Simulation summary

CH3 on O/Ru(10-15) at an O precoverage of 8.9 atoms/nm², periodic surface cell of 1.35 square nanometres | rev-vdW-DF2 (remark: this method missed its lab check on clean surfaces; the layer rearranges into a higher form than its reference, and a lower one may exist; the search may have missed a lower arrangement of the layer) | ΔE_ads (negative for stable adsorption) -2.03 eV | adsorption energy penalty vs. the clean surface (positive = weaker binding) 0.60 eV
adsorbed HCOOH on Mo(110) with preadsorbed (CH3)3CN at 1.7 per nm², periodic surface cell of 1.75 square nanometres | rev-vdW-DF2 (remark: this method missed its lab check on clean surfaces) | ΔE_ads (negative for stable adsorption) -1.74 eV